[r2SCAN meta-GGA] ZrSn3O8 (space group P21212), face: (0 1 2), rich: Sn: γ_(012) (most stable termination, Sn-rich limit) = 0.67 J m-2